Simulation summary

[ωB97M-V//ωB97X-D3(BJ)] gaseous NSi2H6, name: disilylaminyl radical: N 2p character of the excess-electron orbital in the relaxed anion = 74 %, H 1s character of the excess-electron orbital in the relaxed anion = 23 %, √⟨r²⟩ of the excess-electron orbital at the anion's equilibrium structure = 1.6 Å
[ωB97M-V//ωB97X-D3(BJ)] gaseous Co(CO)(NO)(SMe2), name: carbonyl(dimethyl sulfide)(nitrosyl)cobalt (remark: spin-contaminated): N 2p character of the excess-electron orbital in the relaxed anion = 44 %, O 2p character of the excess-electron orbital in the relaxed anion = 36 %, C 2p character of the excess-electron orbital in the relaxed anion = 12 %, fraction of the excess-electron orbital not spanned by the occupied free-atom shells at the anion equilibrium geometry = 7 %, √⟨r²⟩ of the excess-electron orbital at the anion's equilibrium structure = 2.0 Å
[ωB97M-V//ωB97X-D3(BJ)] gaseous Sn(NMe2)3, name: tris(dimethylamido)tin: N 2p character of the excess-electron orbital in the relaxed anion = 44 %, Sn 5p character of the excess-electron orbital in the relaxed anion = 25 %, Sn 5s character of the excess-electron orbital in the relaxed anion = 15 %, H 1s character of the excess-electron orbital in the relaxed anion = 10 %, √⟨r²⟩ of the excess-electron orbital at the anion's equilibrium structure = 2.2 Å
[ωB97M-V//ωB97X-D3(BJ)] gaseous NiPr, name: isopropylnitrene: N 2p character of the excess-electron orbital in the relaxed anion = 80 %, H 1s character of the excess-electron orbital in the relaxed anion = 10 %, fraction of the excess-electron orbital not spanned by the occupied free-atom shells at the anion equilibrium geometry = 5 %, √⟨r²⟩ of the excess-electron orbital at the anion's equilibrium structure = 1.7 Å
[ωB97M-V//ωB97X-D3(BJ)] gaseous NEtMe, name: ethylmethylaminyl radical: N 2p character of the excess-electron orbital in the relaxed anion = 74 %, H 1s character of the excess-electron orbital in the relaxed anion = 22 %, √⟨r²⟩ of the excess-electron orbital at the anion's equilibrium structure = 1.6 Å
[ωB97M-V//ωB97X-D3(BJ)] gaseous GeCl(NMe2)2, name: chlorobis(dimethylamido)germanium: N 2p character of the excess-electron orbital in the relaxed anion = 43 %, Ge 4p character of the excess-electron orbital in the relaxed anion = 22 %, Ge 4s character of the excess-electron orbital in the relaxed anion = 14 %, H 1s character of the excess-electron orbital in the relaxed anion = 9 %, Cl 3p character of the excess-electron orbital in the relaxed anion = 5 %, √⟨r²⟩ of the excess-electron orbital at the anion's equilibrium structure = 2.1 Å
[ωB97M-V//ωB97X-D3(BJ)] gaseous NHMe, name: methylaminyl radical: N 2p character of the excess-electron orbital in the relaxed anion = 86 %, H 1s character of the excess-electron orbital in the relaxed anion = 11 %, √⟨r²⟩ of the excess-electron orbital at the anion's equilibrium structure = 1.4 Å
[ωB97M-V//ωB97X-D3(BJ)] gaseous Rh(CO)3(NO), name: tricarbonyl(nitrosyl)rhodium: N 2p character of the excess-electron orbital in the relaxed anion = 42 %, O 2p character of the excess-electron orbital in the relaxed anion = 29 %, Rh 4d character of the excess-electron orbital in the relaxed anion = 13 %, C 2p character of the excess-electron orbital in the relaxed anion = 9 %, √⟨r²⟩ of the excess-electron orbital at the anion's equilibrium structure = 1.9 Å